KBa4Sb3O (I4/mcm) was studied in r2SCAN+rVV10, where its abs(CQ) for Ba equals 45.5 MHz, its frequency of the uppermost Ba NQR line equals 26.2 MHz, its principal component of the electric field gradient at the oxygen site equals -0.29 ×10²¹ V/m², its ηQ(O) equals 0.00, its abs(CQ) for O equals 0.177 MHz and its frequency of the uppermost O NQR line equals 0.053 MHz.
GaHfSbO6 (P4_2nm) was studied in r²SCAN, where its abs(CQ) for Hf equals 1474 MHz, its frequency of the uppermost Hf NQR line equals 311 MHz, its principal component of the electric field gradient at the antimony site equals -4.08 ×10²¹ V/m², its ηQ(Sb) equals 0.24, its abs(CQ) for Sb equals 53.6 MHz and its frequency of the uppermost Sb NQR line equals 15.9 MHz.
Within r²SCAN, Sr2BeZrS5 (Cmc2_1) is found to have an abs(CQ) for Zr of 33.4 MHz and a frequency of the uppermost Zr NQR line of 9.94 MHz.
Within r²SCAN, CoSn4Bi (C2/c) is found to have an abs(CQ) for Bi of 324 MHz and a frequency of the uppermost Bi NQR line of 53.4 MHz.
Mg2InSn2 (P4/mbm) was studied in r²SCAN, where its abs(CQ) for In equals 106 MHz, its frequency of the uppermost In NQR line equals 17.7 MHz, its principal component of the electric field gradient at the tin site equals -13.2 ×10²¹ V/m² and its ηQ(Sn) equals 0.57.
Within r2SCAN+rVV10, K2Mg2SbAs (P4mm) is found to have an abs(CQ) for Sb of 72.3 MHz, a frequency of the uppermost Sb NQR line of 21.7 MHz, a principal component of the electric field gradient at the arsenic site of -1.42 ×10²¹ V/m², a ηQ(As) of 0.00, an abs(CQ) for As of 10.7 MHz and a frequency of the uppermost As NQR line of 5.35 MHz.
Within r²SCAN, LaNiCu2Ga (Imm2) is found to have an abs(CQ) for Ni of 10.1 MHz, a frequency of the uppermost Ni NQR line of 5.19 MHz, a principal component of the electric field gradient at the gallium site of -3.54 ×10²¹ V/m², a ηQ(Ga) of 0.64, an abs(CQ) for Ga of 14.6 MHz and a frequency of the uppermost Ga NQR line of 7.80 MHz.
Within r²SCAN, Ti4TaBi2 (I4/mcm) is found to have an abs(CQ) for Ta of 933 MHz, a frequency of the uppermost Ta NQR line of 180 MHz, a principal component of the electric field gradient at the bismuth site of 26.3 ×10²¹ V/m², a ηQ(Bi) of 0.57, an abs(CQ) for Bi of 268 MHz and a frequency of the uppermost Bi NQR line of 43.4 MHz.